Calculated properties

[DFT (r2SCAN)] Ba2NdSbO6 (R-3): basal-plane hole effective mass = 3.5 m_e, mh* along c = 3.5 m_e
[DFT (r2SCAN)] CaYNi2Al4 (Amm2): R at λ = 450 nm = 53 %, R at λ = 550 nm = 50 %, R at λ = 633 nm = 49 %, R at λ = 650 nm = 50 %
[r2SCAN+U] CoPdTeO6 (P-31c): elastic modulus c11 = 317 GPa, elastic modulus c12 = 134 GPa, elastic modulus c13 = 86.4 GPa, elastic modulus c33 = 167 GPa, elastic modulus c44 = 58.3 GPa, elastic modulus c15 = -17.5 GPa
[DFT (r2SCAN)] Ge1 Mg4 Pt2 Si1 (#187): N(EF) with SOC = 0.19 per eV per atom
[r2SCAN+rVV10] Bi2 Ga3 In2 (#12): product of resistivity and electron mean free path along the least favourable axis = 15.5 ×10⁻¹⁶ Ω m²
[DFT (r2SCAN)] Mn5 Mo1 (#216): formation energy from the elements = 0.1 eV atom⁻¹
[DFT (r2SCAN)] Sc5 Ti1 Zn6 (#65): shortest Ti–Zn bond length = 2.81 Å, shortest Sc–Zn bond length = 2.82 Å
[DFT (r2SCAN)] MgFe4P12 (Im-3): V/N = 14 Å³/atom
[DFT (r2SCAN)] Pt15 Sn1 Zn4 (#123): occupation n_5p per Sn atom = 2.5, Sn 5p-band center vs. EF (occupied states) = -5.24 eV
[DFT (r2SCAN)] Al1 Ga1 Ge1 (#216): V/N = 20 Å³/atom
[DFT (r2SCAN)] PdRuO4 (Cmmm): d ln μ/d ln V of the magnetic moment μ = 0.98, hydrostatic bulk modulus = 236 GPa
[DFT (r2SCAN)] Ga1 Ta1 Zn2 (#123): avg. Bader charge (Ta) = 0.80 e, avg. Bader charge (Zn) = -0.21 e, avg. Bader charge (Ga) = -0.37 e
[r2SCAN shifted to the HSE06 gap] Br2 Cs3 F6 Sb1 (#12): refractive index along the a axis at 589 nm = 1.47, RI at 589 nm (along b) = 1.48, refractive index nc at 589 nm = 1.49
[r2SCAN+rVV10] CaYbI4 (P2/m): formation energy from the elements = -1.8 eV atom⁻¹
[r2SCAN+rVV10] C30H24CoN4O8 (P-1): hull distance = 169 meV/atom, E_coh per atom = 5.27 eV atom⁻¹, crystallographic density Dx = 1.65 g/cm^3
[DFT (r2SCAN)] Ba2 In3 Mg1 Pt2 (#8): V/N = 27 Å³/atom